Calculated properties

## BiGaCl4 (Cm, no. 8)
optB86b-vdW results
volume: 28.7 A^3/atom

## K2TiWO6 (R3m, no. 160)
r2SCAN results
crystallographic density Dx: 5.51 g/cc
decomposition energy ΔEd (compound minus competing phases): 23 meV per atom
cohesive energy of the solid: 5.78 eV/atom

## Sr(BrO3)2·H2O (C2/c, no. 15)
r2SCAN results
crystallographic density Dx: 3.80 g/cc
decomposition energy ΔEd (compound minus competing phases): 89 meV per atom
cohesive energy of the solid: 3.23 eV/atom
experiment: density = 3.773 g/cm³

## K2NbO3F (I4mm, no. 107)
r²SCAN, of the electrons alone, at long wavelengths results
double refraction: 0.310
RI: 1.863

## Na2AuTl (Fm-3m, no. 225)
r2SCAN results
net spin moment: 0.00 μB/atom

## La2NCl3 (Ibam)
HSE06 results
calculated minimum direct energy gap: 4.47 eV

## WOSBr (C2, no. 5)
r²SCAN+rVV10 results
enthalpy of formation: -1.29 eV/atom

## Ga3Te4Cl (P2_1/m, no. 11)
r²SCAN+rVV10 results
net spin moment: 0.00 μB/atom